First-principles data

When slip by 1/3[1-100] on (0001) in ZnO (space group P63mc) (in the glide set, under 3% tensile strain along the plane's normal, counting the work against that constant stress) is calculated with HSE06 on r2SCAN geometries (remark: not checked against measurements), the γ_us (normal relaxation only) is 871 mJ/m² and the GSFE at full slip (normal relaxation only) is 64.5 mJ/m².

We ran HSE06 on r2SCAN geometries on a Ga atom (bonded to 4 O; 3.53 Å from the defect) at interstitial H (charge -1; as a hydroxyl; nearest metals Ga at 2.3 Å, Zn at 2.5 Å, Zn at 2.8 Å, Zn at 2.9 Å and Zn at 3.0 Å) in amorphous oxide of Ga and Zn in the atomic ratio 1:1 (remark: such values missed their lab check; a learned potential made the glass; metals trap two of the electrons, and in HSE06 such forms are almost never as stable as charge +1; includes a lasting rearrangement of the glass) and found that its quadrupole interaction constant C_Q of the ⁷¹Ga nucleus is -8.1 MHz.

We ran PBE0-D3(BJ) on r2SCAN+rVV10 geometries on the reaction Al-O + NH3 → Al-NH2 + H-O of one molecule with one Al-O bond in Al₂O₃ (amorphous) (scissile bond of 1.75 Å chosen to give a low-energy product, attacked Al center 4-fold coordinated by O, departing O 2-fold by Al with a bond angle of 141°) (remark: a learned potential made the glass; the molecule splits at another bond first; the attacked bond doesn't fully break) and found that its theoretical supercell band gap at Γ in the product state is 6.29 eV.

When a Ruᵢ center in monoclinic HfO₂ (charge +1, spin 1/2, about Ci symmetry, nucleus: Ru with 4 O at 2.06 to 2.07 Å and 2 Hf at 2.52 Å, part of the defect and with the most spin) is calculated with DD-PBE0 on HSE06 geometries (remark: not checked against measurements), the C_Q(¹⁰¹Ru) is 194 MHz.

We ran ωB97M-V//ωB97X-D3(BJ) on gaseous GeMe3(vinyl) (name: trimethyl(vinyl)germane) and found that its carbon 2p content of the orbital vacated by vertical electron removal is 91 %, its germanium 4p content of the orbital vacated by vertical electron removal is 4 % and its RMS radius of the orbital vacated by vertical ionization is 2.1 angstrom.

We ran r2SCAN+rVV10 on rescaled r2SCAN geometries on chlorine trapped by the aluminum vacancy in Mo₃Al (space group Pm3̄n) (Cl at a site neighboring 11 Mo) (remark: not checked against measurements) and found that its binding energy of interstitial chlorine to the vacancy excluding ZPE (positive for attraction) is 5.78 eV and its trapping energy of interstitial chlorine at the vacancy (positive if trapping is favourable, including r2SCAN zero-point energy) is 5.82 eV.

When the first transition state in the aqueous cleavage of the Si-N bond of SiH(OH)2-NHSiH3 (a cluster model of silicon nitride) by HF with H3O⁺ (3 further explicit waters, etchant at 1 mol/L, its parts already together, associative path; at this point: Si-F forms and H transfer) is calculated with ωB97M-V/SMD//B3LYP-D4, the bond order (Wiberg) of the Si–N linkage to the departing fragment is 0.49, the partial charge on the central Si from IAO population analysis is 1.63 e, the IAO-derived partial atomic charge on the N being displaced is -0.95 e and the WBI of the forming Si–F bond is 0.16.

When a Liᵢ center in α-quartz GeO₂ (space group P3₁21) is calculated with DD-RSH-CAM, the Li–O nearest-neighbour bond length for charge +1 is 1.95 angstrom and the Li–O nearest-neighbour bond length for charge 0 is 1.83 angstrom.

We ran r2SCAN on r2SCAN+rVV10 geometries on a C atom (bonded to 2 H, N and C; C-N 1.47 Å, C-C 1.52 Å; one of 3 alike) of intact adsorbed Hf(NEtMe)4 on bare Ru(0001) (coverage 0.63 per nm²) and found that its net Bader charge of the carbon atom in the ground state is 0.32 e, its Q_Bader of C (final state, incl. core-hole charge) is -0.76 e, its core-hole-induced increase in the adsorbate's Bader electron count (overestimates CT) is 0.56 and its range of initial-state C 1s core-level shifts among like atoms (max − min) is 0.09 eV.

We ran PBEsol ΔSCF on r2SCAN+rVV10 geometries on a surface Ti atom (bonded to 8 Si, and to I and Hf of the adsorbate; level with the adsorbate-free surface's top heavy atom; one of 2 alike) beside intact adsorbed HfI4 on clean (001) face of TiSi₂ in the C54 structure (at a coverage of 0.64/nm²) (remark: its lab check passed, but had no case like this; the thin slab distorts; the surface is metastable, as it has a lower form) and found that its E_B(Ti 2p3/2) − E_B(substrate Ti 2p3/2) is 0.50 eV.

We ran r2SCAN+rVV10 on tetragonal (P42/nmc) ZrO2 with La on 12.5% of the cation sites and compensating vacancies on 3.12% of the O sites, with the dopants filling adjacent cation planes in turn, normal to the polar phase's a axis (σ = 0, Zr₂₈La₄O₆₂ supercell) (remark: the tetragonal cell is distorted, and is tetragonal only on average; the cell is held, and may deform if free) and found that its mean Born charge of lanthanum is 4.28 e, its mean Born charge of zirconium is 5.40 e and its mean Born charge of oxygen is -2.71 e.

When P trapped at a vacancy of Al in CuAl2 (space group I4/mcm) (P next to 2 Cu and 4 Al) is calculated with r2SCAN+rVV10 on rescaled r2SCAN geometries (remark: not checked against measurements), the binding energy of interstitial phosphorus to the vacancy excluding ZPE (positive for attraction) is 1.97 eV and the trapping energy of interstitial phosphorus at the vacancy (positive if trapping is favourable, including r2SCAN zero-point energy) is 1.99 eV.

When the gas-phase reaction Al(CH3CH(CH2)CH3)3 → AlH(CH3CH(CH2)CH3)2 + CH3C(CH2)CH3 is calculated with r2SCAN+rVV10//PBE0-D3(BJ) (remark: the same calculation in ωB97M-V missed its lab check on main-group barriers; the saddle lies below the separated products), the single-step activation enthalpy at 298 K is 85.9 kJ mol⁻¹.

When an O atom (neighbours In at 2.05 Å (which has 5 O), In at 2.08 Å (5 O), Zn at 2.14 Å (5 O)) in amorphous InGaZnO4 (cooled at 270 K/ps) (defect-free, quenched sample 4, 1 eV broadening, energy scale calibrated to ZnO's measured peak) is calculated with LAK with a full core hole on r2SCAN geometries (remark: not checked against measurements; a learned potential made the glass), the σ_peak (O K-edge absorption, 1st of 3 peaks) is 0.91 Mb, the O K-edge absorption cross section at the 2nd of 3 peaks is 0.61 Mb and the O K-edge XANES intensity at the top of peak 3 of 3 (as a cross section) is 0.59 Mb.

We ran PBEsol on r2SCAN geometries on an added Cu atom in a-Sc₂O₃ (midgap Fermi level) (remark: not checked against measurements; a learned potential made the glass) and found that its energetically favoured charge state is 1 e.

We ran detailed balance with unit sticking on RPBE//rev-vdW-DF2 on Ir(MeCp)(chd) adsorbed on Ir(211) (chd: 1,3-cyclohexadiene) (remark: the same calculation in rev-vdW-DF2 missed its lab check on binding energies; some starts fell apart, so it may be short-lived) and found that its log10 k_des (s⁻¹) at 200 °C is -1.6, its log10 k_des (s⁻¹) at 300 °C is 2.1 and its log10 k_des (s⁻¹) at 400 °C is 4.7.